DFT results

| compound | case | functional | remark | result |
|---|---|---|---|---|
| clean (0001)-oriented α-Al2O3 surface | surface Al atom (bonded to 3 O, and to O of the adsorbate; 0.4 Å above the adsorbate-free surface's top heavy atom) beside intact adsorbed AlMe2(OiPr), coverage 0.73 × 10¹⁴ cm⁻² | r2SCAN on r2SCAN+rVV10 geometries | at best metastable, as a reacted form is lower | Q_Bader of Al (ground state) 2.48 e; Bader charge of Al with the core hole (hole charge included) 2.94 e |
| AlN | O–Ge defect pair (O_N–Ge_Al), net charge 0 e | r2SCAN | - | mean Bader charge on 2 Al atoms at 2.2 Å from the defect centre 2.42 e; Bader charge of one Al atom 2.3 Å from the defect center 2.43 e; Bader charge of one N atom 2.7 Å from the defect center -2.19 e; Bader charge of one N atom 2.8 Å from the defect center -2.19 e; Bader charge on a single N atom at 2.9 Å from the defect centre, the lower of 2 distinct values there -2.41 e; N QTAIM charge (single atom, 2.9 Å from the defect centre, higher-valued of 2 site types there) -2.21 e |